First-principles data

When a neutral lithium interstitial defect in Sc2PAs [P4/mmm, no. 123] (simulation box of 32 atoms) is calculated with HISS, the electronic density of states near the Fermi level (within about 0.4 eV) is 0.103 states/eV per atom.